DFT results

TiTaSi4 (110) in C2/m, slab thickness = 10.3 Å
functional: GGA-PBE
average nearest-neighbor distance ⟨dNN⟩: 2.487 Å
z_max − z_min of the slab's atomic positions: 9.152 Å
minimum interatomic distance: 2.383 Å

Co2B (dicobalt boride) in I4/mcm, (101) face, slab thickness = 4.8 Å
functional: GGA-PBE
work function φ: 4.74 eV

Ge2SiN4 in P21/m, C substitutional on N (CN) (site 1 of 4), site fraction 1/16
functional: HSE06@PBE
calculated energy gap between occupied and unoccupied states: 1.821 eV
net μ_spin per cell: 1 μ_B
maximum atom-resolved spin moment: 0.238 μ_B

TiCuAl4 in Amm2
functional: EAM (force field)
lowest optical phonon frequency at Γ (imaginary shown as negative): 133.4 1/cm

ordered In0.5Ga0.5N in P-4m2, neutral Ga vacancy defect (VGa), 32-atom simulation cell, with respect to the elemental phases
functional: GGA-PBEsol
defect formation energy: 7.39 eV

InGa2As3 (11-20) in P3m1, slab thickness = 8.4 Å
functional: GGA-PBE
average nearest-neighbor distance ⟨dNN⟩: 2.510 Å
z_max − z_min of the slab's atomic positions: 7.162 Å
minimum interatomic distance: 2.470 Å

Ba2BiSbO4Cl2 in Amm2, neutral O vacancy defect (VO), 30-atom simulation cell, with respect to the elemental phases
functional: SevenNet-0 (machine-learned potential)
defect formation energy: 4.13 eV

LiBiO3 (lithium bismuthate) in R-3
functional: GGA-PBE
calculated E_gap: 1.13 eV
experiment: LiBiO3 (Pccn): optical gap 1.7 eV (diffuse reflectance)

ilmenite nickel titanate (0001), slab thickness = 18.4 Å
functional: GGA-PBE
net magnetic moment μ: 0.40 Bohr magnetons per atom

Ge2N2O in Cmc21
functional: HSE06@PBE
calculated E_gap: 4.09 eV

Mg3SSeTe (11-20) in P3m1, slab thickness = 8.6 Å
functional: GGA-PBE
electron affinity: 3.40 eV

Ag2PdSn in Pmmn
functional: PET-OMAD-S (machine-learned potential)
bulk elastic modulus: 116 GPa